First-principles data

- PdAu2Zn intermetallic [I-4m2]: r2SCAN wavenumber of the lowest-lying optical phonon at the Brillouin zone centre (negative if imaginary) 92.85 cm^-1, ρ_ab (phonon-limited, 300 K) 6.945 uOhm cm, c-axis electron-phonon resistivity at 300 K 3.332 uOhm cm, electron-phonon coupling strength λ 0.228, 300 K electron mean free path 22.35 nm
- Nb5Zn intermetallic [P-62m], at the lattice parameters of Zr5Zn: PET-OMAD-S (machine-learned potential) wavenumber of the lowest-lying optical phonon at the Brillouin zone centre (negative if imaginary) -56.15 cm^-1
- CsRbAuBi [Ama2]: PET-OMAD-S (machine-learned potential) wavenumber of the lowest-lying optical phonon at the Brillouin zone centre (negative if imaginary) 26.22 cm^-1
- scandium gallium nitride Sc6GaN7 [Immm]: r2SCAN wavenumber of the lowest-lying optical phonon at the Brillouin zone centre (negative if imaginary) 39.07 cm^-1